Simulation summary

compound, system, functional, remark, Arrhenius activation energy of the reaction from the adsorbed state (400 °C) [eV], log10 of the rate constant of the reaction from the adsorbed state in s⁻¹ (400 °C), log10 of the reverse rate constant in s⁻¹ (400 °C), Arrhenius activation energy of desorption of the gaseous product (400 °C) [eV], log10 of the rate constant of desorption of the gaseous product in s⁻¹ (400 °C), log10 of the reaction probability per collision (400 °C)
amorphous SiO2 with 4.1 OH/nm², "reaction O-H* + MoO2Cl2 → O-MoO2Cl* + HCl at a full inhibitor layer of trimethoxy(phenyl)silane (bound by SiPh(OMe)3 + H* → SiC8H11O2* + CH4O; 2.1 per nm²), less one molecule per cell,, 1.45 nm² supercell, gas pressure 10 Pa", transition-state theory on HSE06-D3(BJ)//r2SCAN+rVV10, not checked against measurements; one patch of a glass that a learned potential made; the reference layer relaxed to a lower form; the slab has a lower form; with estimated vibrations, 0.97, 5.9, 10.4, 0.33, 13.0, -3.7